Computed values

PrFe2Ge2 (I4/mmm) was studied in r2SCAN, where its stiffness coefficient c11 equals 166 GPa, its stiffness coefficient c12 equals 78.8 GPa, its stiffness coefficient c13 equals 69.0 GPa, its stiffness coefficient c33 equals 171 GPa, its stiffness coefficient c44 equals 46.3 GPa and its stiffness coefficient c66 equals 79.1 GPa.

Within r²SCAN+rVV10, Cr2SeS3 (P3m1) is found to have a hole eff. mass (ab plane) of 4.1 m_e.

tetragonal Cs3ZnH5 (I4/mcm) was studied in r²SCAN shifted to the HSE06 gap, where its absorption threshold for vertical transitions at α = 1 μm⁻¹ equals 3.90 eV, its theoretical blueshift of the absorption onset from the bandgap equals 0.20 eV, its absorption threshold for vertical transitions at α = 10 μm⁻¹ equals 4.99 eV, its 589 nm absorption coefficient due to k-conserving transitions equals 0.00 per μm and its maximum theoretical PV efficiency for a 0.5-micrometer-thick absorber (direct absorption only) equals 0.1 %.

Within r²SCAN+rVV10 shifted to the HSE06 gap, orthorhombic VOF3 (Pca2_1) is found to have a refractive index extrapolated to infinite wavelength of 1.72, an electronic part of the relative permittivity (εel) of 2.95, an index of refraction at 589 nm of 1.75, a static electronic birefringence of 0.276, a double refraction for 589 nm light of 0.294 and a reciprocal dispersive power of 32.

monoclinic In2Zr3Te6 (C2/m) was studied in r²SCAN+rVV10, where its occupied Te 5s band center relative to the Fermi level equals -11.92 eV, its 5p-projected electron count per Te site in the occupied bands equals 4.4 and its occupied Te 5p band center relative to the Fermi level equals -3.52 eV.

LaAgMgTe3 (P21/m) was studied in r²SCAN+rVV10 shifted to the HSE06 gap, where its n (E ∥ b, λ = 589 nm) equals 3.65, its n(589 nm) at 6° from c equals 3.71 and its refractive index n for 589 nm light polarised nearly normal to the b–c plane equals 3.81.

Within r2SCAN, tetragonal RhIrPt2 (I-4m2) is found to have an interband part of Im ε(ω) at a photon energy of 0.5 eV of 238, an interband part of Im ε(ω) at a photon energy of 0.75 eV of 151, an interband part of Im ε(ω) at a photon energy of 1 eV of 73, an interband part of Im ε(ω) at a photon energy of 1.25 eV of 50, an interband part of Im ε(ω) at a photon energy of 1.5 eV of 41 and an interband part of Im ε(ω) at a photon energy of 2 eV of 29.

Within r2SCAN, monoclinic Mg2Mn3CrS8 (C2/m) is found to have a closest Mn–S contact distance of 2.34 Å, a closest Cr–S contact distance of 2.41 Å and a closest Mg–S contact distance of 2.41 Å.

Within r2SCAN, SrCa5O6 (C2/m) is found to have a ratio of bulk modulus to shear modulus of 1.47, a speed of longitudinal sound waves of 7.59 km/s, a speed of sound (transverse waves) of 4.54 km/s, a mean sound velocity vm of 5.02 km/s, a Debye temperature TD of 615 K and a κL,min of 1.6 W/(m·K).

SrVO3 (P-1) was studied in r²SCAN+U, where its hole mass 20° off the (010) normal equals 7.1 m_e, its hole effective mass at 6° from the normal to the bc plane equals 21 m_e and its effective mass of holes at 16° to the c-axis equals 30 m_e.

triclinic C14H19N (P-1) was studied in r²SCAN+rVV10, where its average Bader volume of C equals 8.9 Å³, its average Bader volume of H equals 6.4 Å³ and its average Bader volume of N equals 12.3 Å³.

Within r²SCAN+rVV10, monoclinic La5Sb2 (C2/c) is found to have a closest La–Sb contact distance of 3.21 Å.